First-principles data

Compound  Symmetry  Functional  Hyperbolic bandwidth [eV]  Mean interband ε″ (800–2500 nm)
BaPt$_2$SnBi  P2$_1$/m, #11  r2SCAN+rVV10  0.00  36
Ni5RhPt4  P4/mmm  r2SCAN meta-GGA  0.00  45
Li4PdCd  Cmcm  r2SCAN meta-GGA  0.00  21
Pu$_5$Pt$_3$  P6$_3$/mcm, #193  r2SCAN meta-GGA  0.00  51
Y2Pt4GaSn3  P-4m2  r2SCAN meta-GGA  0.00  29
Ca3Pd4Zn4  Immm  r2SCAN meta-GGA  0.00  37
Y$_2$Pd$_2$Cu$_3$  C2/m, #12  r2SCAN meta-GGA  0.00  45
ZnGa$_5$Al$_4$  I4, #79  r2SCAN meta-GGA  0.00  108
YCoCuSi$_2$  I$\bar{4}$m2, #119  r2SCAN meta-GGA  0.00  24
Ti2FePt  P4/mmm  r2SCAN meta-GGA  0.00  41
SrAg2Al  Pnma  r2SCAN meta-GGA  0.00  40
LaAg$_3$Ga$_2$  C2/m, #12  r2SCAN meta-GGA  0.00  42
Zr$_3$Ir$_2$Zn$_3$  P$\bar{6}$2m, #189  r2SCAN meta-GGA  0.00  56
YRuAl  Pbcm, #57  r2SCAN meta-GGA  0.00  34
Y$_3$RhAu$_2$Zn$_3$  P$\bar{6}$2m, #189  r2SCAN meta-GGA  0.00  41
Ca$_3$Ag$_8$Al  R3m, #160  r2SCAN meta-GGA  0.00  51
Mg$_2$Ag$_2$Au  C2/m, #12  r2SCAN meta-GGA  0.00  34
AuIn3Ga3Ge2  P-62m  r2SCAN meta-GGA  0.00  94
ErPt$_2$Si$_2$  P4/nmm, #129  r2SCAN meta-GGA  0.00  21
Hf2ZrGe  Cmcm  r2SCAN meta-GGA  0.00  26
La3YMg4  P4/mmm  r2SCAN meta-GGA  0.00  34
La$_2$YHfN$_4$  P2/m, #10  r2SCAN meta-GGA  0.00  1.1
La$_5$PtSe$_4$  I4/mmm, #139  r2SCAN+rVV10  0.00  19
Hf$_2$ZrTaN  P4/mmm, #123  r2SCAN meta-GGA  0.00  28
Sr$_2$Mg$_5$Zn$_5$  Pmmm, #47  r2SCAN meta-GGA  0.00  26
TiNi4Pt3  I4/mmm  r2SCAN meta-GGA  0.00  73
BaCu2Ga2  I4/mmm  r2SCAN meta-GGA  0.00  21
Y$_3$Pd$_2$Au  P2$_1$/m, #11  r2SCAN meta-GGA  0.00  38
CaAg3Al2  Cmmm  r2SCAN meta-GGA  0.00  35
AgAl$_7$  R$\bar{3}$m, #166  r2SCAN meta-GGA  0.00  101
LaAgBiO  P4/nmm  r2SCAN meta-GGA  0.66  4.3
Ca$_3$AgAl$_8$  R3m, #160  r2SCAN meta-GGA  0.00  40